B2GP-PLYP-D3(BJ)//ωB97X-D3(BJ) gives gaseous HfMe(NMe2) (name: (dimethylamido)(methyl)hafnium) (remark: not checked against measurements; the spin-orbit correction may lower a closed shell slightly too much; more diffuse functions might bind the anion more) an adiabatic electron affinity of 0.12 eV. r2SCAN+rVV10 predicts that P42/nmc tetragonal Hf0.5Zr0.5O2 containing 6.25% cerium on the metal sites (lattice-matched to the polar phase's (111) plane under -2% biaxial strain, own minimum-energy orientation, cation disorder from a single Hf15Zr15Ce2O64 SQS) (remark: this method missed its lab check; the tetragonal cell is distorted, and is tetragonal only on average) has an energy relative to the polar Pca21 film of 14.9 meV per formula unit. PBE0-D3(BJ)//ωB97X-D3(BJ) predicts that the gas-phase electron–ClCO collision process yielding the CCl⁺ fragment ion, a neutral O atom and 2 free electrons (remark: not checked against measurements) has a thermochemical threshold energy at 0 K of 16.36 eV. r2SCAN+rVV10 predicts that monoclinic (P21/c) ZrO2 with Ba on 3.12% of the cation sites and Ta on 6.25% of the cation sites (stress-free, one quasi-random Zr29Ta2BaO64 cell) has a monoclinic angle of 98.8 degrees and a volume per cation site of 35.20 Å³.